First-principles data

PBEsol run on Zn₃Hf (No. 194) finished: density of states within about 0.2 eV of the Fermi level = 0.410 states/eV per atom
PBE run on Y₄PSe₃ (No. 221), cell parameters taken from Y₄PTe₃ (remark: doubtful) finished: density of states within about 0.2 eV of the Fermi level = 0.575 states/eV per atom
PBE run on FePtNi2 (F-43m) (remark: doubtful) finished: density of states within about 0.2 eV of the Fermi level = 2.434 states/eV per atom, mean Fermi velocity = 1.476 10⁵ m/s
PBE run on WCa₂N₂ (No. 12), ε_biax = -1.5% in the (100) plane finished: density of states within about 0.2 eV of the Fermi level = 0.400 states/eV per atom, energy relative to the unstrained cell = 4.405 meV/atom, mean in-plane stress, positive in tension = -2.778 GPa